We ran r2SCAN on Ga₁₀N₈O (#156) and found that its net spin moment is 0.00 μB/atom.
We ran r2SCAN on the Au₆CaY₂ (110) surface (#139) and found that its work function Φ is 3.56 eV.
We ran r2SCAN+U on NiO₄PdZn (#91) and found that its density ρ is 6.50 g/cm³ and its energy relative to competing phases is -44 meV per atom.
We ran optB86b-vdW on diindium selenide (In₂Se) (#164) and found that its net spin moment is 0.00 μB/atom.
We ran r2SCAN on HfMg₄N₄ (#63) and found that its bulk modulus is 133 GPa.
When AcTa2O6 (P4/mmm) is calculated with r2SCAN+rVV10, the volume per atom is 14.2 Å³ per atom.
We ran HSE06 on Ge₂S₇Sb₂ (#43) and found that its computed smallest direct band-gap energy Eg,dir is 3.24 eV.
When FeMn₃Si₄ (#146) is calculated with r2SCAN, the computed bandgap energy is 0.00 eV.
We ran HSE06 on ZnInGeAs3 (C2221) and found that its computed smallest direct band-gap energy Eg,dir is 0.74 eV.
When gadolinium tungstate (Gd₂W₃O₁₂) (#198) is calculated with HSE06, the low-frequency dielectric constant is 6.0.
We ran r2SCAN+rVV10 on chalcopyrite zinc silicon diarsenide (#122) and found that its density ρ is 4.75 g/cm³, its energy relative to competing phases is -111 meV per atom and its crystal binding energy relative to isolated atoms is 3.42 eV atom⁻¹. When ZnSiAs2 (I-42d) is measured, the density is 4.7 g/cm³ (chalcopyrite).
We ran r2SCAN's bands fitted to HSE06's (with spin-orbit coupling) on Ba3Al2Bi4 (C2/c) (temperature: 900, bands: hse06, carriers: holes, doping: 19) and found that its Eg of the adopted band structure in HSE06 with spin-orbit interaction is 0.32 eV.
When CuAl3 (P4/mmm) is calculated with PBEsol, the volume per atom is 14.7 Å³ per atom.
When CsHo₂Te₃ (#160) is calculated with r2SCAN, the volume per atom is 35.3 Å³ per atom.
When the Ba₄Ge₂N₅NaO (111) surface (#2) is calculated with r2SCAN, the VBM depth below vacuum is 2.18 eV.
We ran r2SCAN+D4 on As₂Te₂W (#160) and found that its bulk modulus is 33 GPa.